Calculated properties

Crystal	Symmetry	System	Theory	Adsorption energy E<sub>ads</sub> of CO (structure optimized and energy computed with a machine-learning interatomic potential) [eV]
Na<sub>2</sub>PaI<sub>6</sub>	Pnnm	(110) surface plane, slab: large	PET-MAD, on a structure that it relaxed and DFT didn't	-0.47